Simulation summary

Compound & Space group & Case & Functional & Remark & Result \\
\hline
Ag$_9$InSn$_2$ & P$\bar{6}$m2 & - & AM05 & - & E$_f$ 0.1 eV/atom \\
Co$_5$PtAl$_6$ & Cmmm & - & PET-OMat-S (machine-learned potential) & without LO-TO splitting & maximum zone-center phonon frequency (no LO-TO splitting) 387 1/cm \\
InGa$_4$N$_2$As$_3$ & R3m & -1.2% uniaxial strain along [11-20] & DFT (PBEsol) & - & strain energy E$_s$ 0.851 meV atom⁻¹; tension-positive uniaxial stress -1.171 GPa \\
RhIn3 & Cmcm & - & optB88-vdW & - & D(E) averaged from about 0.2 eV below to about 0.2 eV above E$_F$ 0.357 states/eV per atom \\
AgIn$_4$AlSe$_8$ & P$\bar{4}$2m & - & DFT (PBEsol) & - & E$_f$ -0.5 eV/atom \\
Cs$_3$SO$_4$Cl & P$\bar{4}$3m & - & r2SCAN meta-GGA & - & effective mass of electrons 0.49 m_e \\
Mg$_6$BiSbN & F$\bar{4}$3m & - & PET-OMat-S (machine-learned potential) & - & cell volume per atom 20 Å³/atom \\
LaNiRuSn$_2$ & P4/nmm & - & PET-OMat-S (machine-learned potential) & - & frequency of the lowest Γ-point optical mode (negative values denote imaginary frequencies) 47.96 1/cm \\